Computed values

Calculations on the recoil ejection of F from the surface of fluorinated anatase TiO2(001), with 4.7 terminal F per nm² (kick along the outward normal to the F atom, which has 1 F-Ti bond to the surface and is outermost, 1.28 nm² cell at 0 K) with r2SCAN meta-GGA yield an interatomic distance in the F–Ti bond to the surface before momentum transfer of 1.76 Å, an atoms-in-molecules (AIM) charge on the kicked F before the impulse of -0.57 e and an average QTAIM charge of the Ti atoms directly bonded to it before the impulse of 2.27 e.